With r2SCAN, we obtain for Zn5Ga9Ge5BN20 [I-4, tetragonal] a magnetic moment of 0.0 μB per atom. With PBEsol, we obtain for ThHfN2 [R-3m, rhombohedral] a magnetic moment of 0.0 μB per atom. Calculations on KBaHfWO6 [F-43m, cubic] with r2SCAN+rVV10 yield a magnetic moment of 0.0 μB per atom. Calculations on Ti3W4C7 [R-3m, rhombohedral] with r2SCAN yield a magnetic moment of 0.0 μB per atom. Calculations on CrRh3O6 [Pc, monoclinic] with r2SCAN (remark: the magnetic order is undecided) yield a magnetic moment of 0.3 μB per atom. Calculations on triclinic perovskite bismuth nickel oxide with r2SCAN+U yield a magnetic moment of 0.0 μB per atom. With r2SCAN, we obtain for CsVN2 [C2/c, monoclinic] a magnetic moment of 0.0 μB per atom. With rev-vdW-DF2, we obtain for PbSb4Te7 [P-3m1] a magnetic moment of 0.0 μB per atom. Calculations on chalcopyrite AgGaSe2 [I-42d] with r2SCAN+rVV10 yield a magnetic moment of 0.0 μB per atom. Calculations on FeB-type hafnium monosilicide with r2SCAN yield a magnetic moment of 0.0 μB per atom. Calculations on BaTaN2 [P4/nmm] with r2SCAN (remark: the magnetic order is undecided) yield a magnetic moment of 0.1 μB per atom. Calculations on MgSi2C2 [P63/mmc] with HSE06 yield a magnetic moment of 0.0 μB per atom.